Simulation summary

Task: estimate the PBEsol ΔSCF on r2SCAN+rVV10 geometries result for a surface Al atom (bonded to F and 3 O, and to C of the adsorbate; 1.4 Å below the adsorbate-free surface's top heavy atom) beside intact adsorbed GaEt3 on amorphous Al2O3 surface at a coverage of 7.2 F atoms per nm² (surface concentration Γ = 0.90 nm⁻²) (remark: its lab check passed, but had no case like this; one small patch, and a learned potential made the glass; the surface is metastable, as it has a lower form; its calibration, in a metal, may not carry over; a bond of the surface opens).
Answer: Al 2p3/2 core ionization energy (relative to the vacuum level of the surface with no adsorbate, calibrated using one experimental peak) 81.36 eV

Q: What does PBEsol ΔSCF on r2SCAN+rVV10 geometries give for a surface Al atom (bonded to 3 N and F; 1.8 Å below the adsorbate-free surface's top heavy atom; one of 2 alike) beside intact adsorbed EtOH on F/AlN(0001) at θ = 0.75 F per surface Al (surface concentration Γ = 1.00 nm⁻²) (remark: its lab check passed, but had no case like this; the slab has an unscreened polarization field; the slab's own field lowers the top's lines by roughly 0.55 eV against the substrate's; its calibration, in a metal, may not carry over; a bond of the surface opens)?
A: The Al 2p3/2 core ionization energy (relative to the vacuum level of the surface with no adsorbate, calibrated using one experimental peak) is 80.82 eV.